DFT results

Compound	Symmetry	Functional	Magnetic moment per atom [μB/atom]
CaAl2Si2O8 (CAS2)	P-4, #81	r²SCAN	0.00
ordered Rb0.5Na0.5ZnBi	P-3m1, #164	r²SCAN	0.00
RuYb	Pm-3m, #221	r²SCAN	0.00
Li2TiNiAl4	P4/mmm	PBE	0.00
B4CrTh	Pbam, #55	r²SCAN	0.00
Ir3S8	R-3	r²SCAN	0.00
scheelite-type sodium periodate	I41/a, #88	rev-vdW-DF2	0.00
P4S5 (tetraphosphorus pentasulfide)	P21/m, #11	r²SCAN	0.00
MoO4Sn	Cc, #9	r²SCAN	0.00
Br6Ge2Ra	R3, #146	r²SCAN+rVV10	0.00
N2SnSr	I-42d, #122	r²SCAN	0.00
AlOCl (aluminium oxychloride)	Pmmn, #59	vdW-DF3-opt2	0.00
K2BeSiSe4	I-42m	r²SCAN	0.00
B2Li3LuO6	P-3, #147	r²SCAN	0.00
IrRe3Y2	P63/mmc, #194	r²SCAN	0.00
CsInO4Si	Pna21, #33	r²SCAN+rVV10	0.00
CaLaNiH5	I4mm	r²SCAN	0.00
NaMg2F5	Cmmm	r²SCAN	0.00
C3HSe	Cmcm, #63	r²SCAN+D4	0.00
Sr3WO6 (tristrontium tungstate)	P21/c, #14	r²SCAN	0.00
CaF8Sn3	Ia-3, #206	r²SCAN+rVV10	0.00
Au2La3Sb3	P-6m2, #187	r²SCAN+rVV10	0.00
Rb2SiTe3	P-1	r²SCAN+rVV10	0.00
CaPbTi2O6	Amm2	r²SCAN+rVV10	0.00